Computed values

r2SCAN+rVV10 run on cubic tantalum nitride (100) deposited on rhombohedral RbSmSe2(10-14) (remark: this method failed a lab check: work of separation) finished: work of separation W_sep = 1.07 J/m²
r2SCAN+rVV10 with HSE06 band edges run on chalcopyrite copper aluminum ditelluride (110)/cubic cadmium selenide (110) (remark: this method missed its lab check) finished: ΔEc (CuAlTe2 relative to CdSe) = 1.60 eV
r2SCAN+rVV10 run on MoN-terminated molybdenum mononitride (11−20) (δ-MoN structure)–gold(001) interface finished: work of separation W_sep = 2.50 J/m², adhesion energy Wad (capped at twice the metal's surface energy) = 2.50 J/m², interface spacing = 2.25 angstrom
r2SCAN+rVV10 run on zinc fluoride (100) (rutile structure)–bismuth(0001) interface (remark: this method failed a lab check: a work of adhesion's change between two substrates) finished: work of separation W_sep = 0.25 J/m², adhesion energy Wad (capped at twice the metal's surface energy) = 0.25 J/m², equilibrium contact angle = 101 °
r2SCAN+rVV10 run on tetragonal diplatinum silicide (112) deposited on tetragonal AlInP2(112) [zincblende (110)] (remark: this method failed a lab check: work of separation) finished: work of separation W_sep = 1.91 J/m²
r2SCAN+rVV10 run on yttrium orthovanadate (110) (zircon structure)–gold(111) interface (remark: this method failed a lab check: a work of adhesion's change between two substrates) finished: work of separation W_sep = 0.47 J/m², adhesion energy Wad (capped at twice the metal's surface energy) = 0.47 J/m², equilibrium contact angle = 128 °
r²SCAN run on largely disordered Ir3Lu on amorphous ZrO2 (remark: a learned potential made the glass) finished: work function of the metal surface exposed by separating the interface = 3.544 eV, unrelaxed W_sep = 4.163 J/m²
r2SCAN+rVV10 run on hexagonal Hf5Si3(10-10) deposited on tetragonal MgAs4(100) finished: smallest cross-interface atomic separation = 2.34 angstrom, dipole-induced potential shift at the interface = -0.71 eV